Q: What does HSE06 ΔSCF give for an O atom (bonded to 2 Ge at 1.75 Å with an angle of 132°; 3.6 Å from the defect's centre; 1.0 Å into the Ge from the interface) at a Ge dangling bond (backed by two O and one Ge) (charge -1; 1.5 Å into the amorphous GeO2 from the interface) in a stack of GeO₂ on (001) germanium (model 2) (remark: atoms' shifts narrowly missed their lab check; one small model of the interface; includes this model's interface dipole)?
A: The ΔBE(O 1s) vs. the interior mean of defect-free amorphous GeO₂ is -1.58 eV.

Task: estimate the LAK ΔSCF on r2SCAN geometries result for an O atom (neighbours In at 2.04 Å (which has 4 O), Zn at 2.07 Å (4 O), In at 2.10 Å (6 O), In at 2.11 Å (6 O)) in amorphous 2:1:1 indium-gallium-zinc oxide (pristine, quenched model 7) (remark: not checked against measurements; a learned potential made the glass).
Answer: O 1s core-level binding energy shift relative to the O average in the defect-free film 0.21 eV